RPBE gives hcp-Re symmetric tilt GB, GB plane (20-25), tilt axis [1-210] (remark: not checked against measurements; a lower structure may exist; the work of separation may be too high; may not be converged) a work of separation of the interface of 5.12 J m⁻².
HSE06 predicts that O interstitial in low-density amorphous InGaZnO4 (5.24 g/cm³) (site where the 0 charge state forms a peroxide anion, each O coordinated to two In, at 2.15 and 2.43 Å for one O and 2.15 and 2.23 Å for the other) (remark: a learned potential made the glass; not checked against measurements, and a related check on crystals missed; a single hole may be bound too weakly; one site in one model; includes a lasting rearrangement of the glass) has an effective correlation energy U of -0.90 eV.
DD-PBE0 on HSE06 geometries gives Ti replacing Zr (TiZr) in monoclinic ZrO2 [P2_1/c] (charge +1, spin 1/2, about C1 symmetry, nucleus: Ti with 7 O at 1.86 to 2.29 Å, part of the defect, 2.07 Å from the atom with the most spin) (remark: not checked against measurements; a lower, rearranged state exists) a ⁴⁷Ti quadrupolar coupling constant of 16.0 MHz.
r²SCAN+rVV10 predicts that the reaction F* + SiMe3* → SiMe3F (ligand's removal by a reducing agent's fragment; following SiMe3F → SiMe3* + F*; the grafted Si is bonded to three Mo of the surface) on clean (110) surface of Mo (slab model with a 1.12 nm² lateral cell) (remark: not checked against measurements) has an energy of reaction to the separated products of 1.41 eV, a ΔE_rxn (adsorbed products, before desorption) of 0.72 eV and a desorption energy of the gaseous product of 0.69 eV.
transition-state theory on r²SCAN+rVV10 gives (cyclopentadienyl)tris(dimethylamido)hafnium adsorbed on a full inhibitor layer of 3-hexyne (bound by hexyne → C6H9* + ½ H2; 3.2 per nm²) on Ru(0001) (clean surface) (1.57 nm² of surface per supercell) (remark: not checked against measurements; with estimated vibrations) an Arrhenius activation energy E_a,des for desorption of the intact molecule, T = 250 °C of 0.75 eV, a log10(A_des / s⁻¹) for molecular desorption at 250 °C of 19.1, a log10 k_des (k_des in s⁻¹) for desorption of the intact molecule at 150 °C of 10.2, a log10 k_des (k_des in s⁻¹) for desorption of the intact molecule at 250 °C of 11.9 and a log10 k_des (k_des in s⁻¹) for desorption of the intact molecule at 350 °C of 13.1.
rev-vdW-DF2 predicts that AlCl-covered Co(0001) (slab area 0.85 × 10⁻¹⁴ cm² per cell) has a Φ(θ = 8.2 nm⁻²) of 4.94 eV, a q_Bader per adsorbate (average, 8.2 nm⁻²) of 0.88 e, a Φ(θ = 9.4 nm⁻²) of 4.80 eV, a q_Bader per adsorbate (average, 9.4 nm⁻²) of 0.95 e, a Φ(θ = 10.6 nm⁻²) of 5.19 eV and a q_Bader per adsorbate (average, 10.6 nm⁻²) of 0.93 e.
r²SCAN-D4//ωB97X-D3(BJ) gives the gas-phase insertion SiF4 + SiH2 → SiH2FSiF3 a H(products) − H(reactants) at 298 K of -204.7 kJ/mol.
rev-vdW-DF2 gives solid Rh(cod)(C5H5) (molecular crystal, space group P21/c, Z = 4 in the primitive cell, hypothetical structure based on the Co analogue) a mean r(Rh–C) of 2.196 Å, a shortest intermolecular d(C···H) of 2.58 Å, a shortest intermolecular d(H···H) of 2.16 Å, a shortest intermolecular d(C···C) of 3.52 Å and a shortest intermolecular d(Rh···C) of 4.13 Å.
r²SCAN-D4//ωB97X-D3(BJ) predicts that the gas-phase dissociative ionization e⁻ + InCl(NH2) → In(NH2) + Cl⁺ + 2 e⁻ (remark: not checked against measurements) has a thermochemical onset at 0 K of 15.50 eV.
transition-state theory on rev-vdW-DF2//r²SCAN+rVV10 gives the reaction pyridine → C5H5N(H)* (in which the surface's O-H bond parts, with what it took from the surface in brackets) on amorphous MoO3 with 4.1 OH per nm² (a model of molybdenum's native oxide) (1.46 nm² cell, gas at 10 Pa) (remark: this method missed its lab check on sticking probabilities; no saddle was found; one patch of a glass that a learned potential made; other bonds change too; the product can fall back, so it assumes a further step that takes 1 s) a log10 of the net rate per site in s⁻¹ at 150 °C, ignoring competing reactions of 4.4, a log10 of the net rate per site in s⁻¹ at 250 °C, ignoring competing reactions of 1.9, a log10 of the net rate per site in s⁻¹ at 350 °C, ignoring competing reactions of -0.4 and a log10 of the net rate per site in s⁻¹ at 450 °C, ignoring competing reactions of -2.0.
r²SCAN+rVV10//rev-vdW-DF2 predicts that the reaction B2* → 2 B* on Ni-terminated δ-Ni2Si(100) (axes b < a < c) (remark: the same calculation in rev-vdW-DF2 missed its lab check; the saddle has no imaginary mode on a rigid slab; the surface itself rearranges) has an energy barrier for the surface reaction from the adsorbed initial state of 0.57 eV.
rev-vdW-DF2 predicts that the NH3(a) + Cl(a) → NH2(a) + HCl(a) step on the Si termination of HfSi(210) (axis lengths b < c < a) (remark: freeing the products takes more than this barrier; a reactant or product has no intact minimum) has a breaking N-H bond distance at the TS of 2.87 Å, a H-Cl separation at the saddle point for the nascent bond of 1.33 Å, a ν‡ (magnitude of the imaginary frequency, fixed slab) of 186 cm^-1, a q_ads(TS), net Bader charge of -0.63 e and a zero-point energy contribution to the forward activation barrier of -0.21 eV.
scalar-relativistic MP2 predicts that a two-atom system of uncharged P and Cd in free space (lowest state identified, spin-unrestricted SCF) (remark: unlike r2SCAN's) has a 2M_S at R = 2.2 Å of 1.
HSE06 gives interstitial Ni in 4H-SiC [P63mc] (4H polytype, charge +1, spin 1/2, about Cs symmetry, nucleus: Ni with 4 C at 1.90 to 2.07 Å and 6 Si at 2.22 to 2.37 Å, part of the defect and with the most spin) (remark: transition-metal guests' couplings missed their lab check; much of the isotropic part may be the PAW potential's error; the orbital term is left out, and may be large) a ⁶¹Ni isotropic hyperfine coupling constant a_iso of 42.7 MHz.
optB88-vdW//rev-vdW-DF2 gives AlH(CH3)2F adsorbed on the Al-terminated Al3Ti(110) surface (remark: the same calculation in rev-vdW-DF2 missed its lab check) an energy of formation from Al(s), CH4(g), HF(g) and H2(g) of -1.91 eV.
optB88-vdW//r²SCAN+rVV10 gives MoO2Cl2 adsorbed on a full inhibitor layer of acetic acid (bound by AcOH + OH* → C2H3O2* + H2O; 5.7 per nm²) on wurtzite CoO(0001) with 5.7 bridging OH per nm² (a model of native cobalt oxide) (1.40 nm² of surface per supercell) (remark: not checked against measurements; its electronic state is in doubt; this method nearly closes the oxide's gap) a molecular adsorption energy (negative if bound) of -0.48 eV.
r²SCAN on PBEsol geometries gives substitutional Rh on the W site at the 1/2⟨111⟩ edge dislocation in cubic W [Im-3m] (b = 1/2⟨111⟩, ξ ∥ ⟨112⟩, (110) glide plane, defect repeated periodically every 7.7 Å along the line) (remark: this method missed its lab check) a dislocation binding energy E_b (E_b > 0 means attraction) of 1.63 eV.
ωB97M-V//ωB97X-D3(BJ) gives the gas-phase dissociation VOF3 → VOF2 + F (remark: not checked against measurements) a ΔE_diss(0 K) of 4.76 eV.
r2SCAN gives one N atom replacing one O atom in amorphous In-Ga-Zn oxide (In:Ga:Zn atomic ratio 4:2:3) (remark: a learned potential made the glass; not checked against measurements, and a related check on crystals missed; a single hole may be bound too weakly) a site-to-site standard deviation of the +1/0 thermodynamic transition level of 0.23 eV, a site-to-site standard deviation of the 0/-1 thermodynamic transition level of 0.32 eV, a standard deviation across defect sites of the +1/0 thermodynamic transition level measured from the valence band edge of 0.24 eV and a standard deviation across defect sites of the 0/-1 thermodynamic transition level measured from the valence band edge of 0.32 eV.
r2SCAN predicts that amorphous Si4O5N2 with one added In atom (ensemble mean over amorphous models, lowest-energy site in each) (remark: not checked against measurements; a learned potential made the glass; inside a band) has a (3+/2+) thermodynamic transition level above the valence band edge of -0.66 eV.
HSE06 on r²SCAN geometries predicts that a Zn atom (neighbours O at 1.91, 1.93 and 1.94 Å; nearest metal Ga at 2.79 Å; 1.96 Å from the defect) at an O vacancy (charge +1; the missing O was bonded to 1 In, 2 Ga and 1 Zn; nearest metals Ga at 1.9 Å, Zn at 2.0 Å, In at 2.3 Å, Ga at 2.5 Å and Ga at 3.1 Å) in In-Ga-Zn oxide (amorphous, 1:2:1 metal atomic ratio) (remark: a learned potential made the glass; this form is never the stable one in HSE06) has a s-like net spin within the atom's PAW radius of 0.019 electrons, an α minus β p-electron population in the atom's PAW sphere of 0.036 electrons and a n_d↑ − n_d↓ in the atom's PAW sphere of 0.015 electrons.
rev-vdW-DF2 gives dissociation of adsorbed CNH2 into CNH* and H* on Al-terminated RuAl(100) (remark: not checked against measurements) a ΔE_rxn (species adsorbed separately) of -0.40 eV.
ωB97M-V//r²SCAN+rVV10 predicts that the reaction O-H* + SiH2I2 → O-SiH2I* + HI on amorphous SiO2 with 4.1 OH per nm² (1.45 nm² cell) (remark: not checked against measurements; one patch of a glass that a learned potential made; the slab has a lower form) has an energy change of reaction from isolated reactants to adsorbed products of -0.66 eV, a ΔE_rxn (separated reactants → separated products) of -0.48 eV and a desorption energy of the gaseous by-product of 0.18 eV.
ωB97M-V/SMD//B3LYP-D4 with 12 explicit outer waters predicts that the displacement of 2 H2O from [Fe(H2O)6]²⁺(aq) by C6H4O2²⁻(aq) to form [Fe(C6H4O2)(H2O)4](aq) (ligand, in any protonation state: catecholate) (remark: this method missed its lab check; the method's mean absolute error on like measurements is 1.8 log units) has a log₁₀ K_bind (25 °C) of 14.9 and a ΔG° of reaction at 25 °C of -85.2 kJ/mol.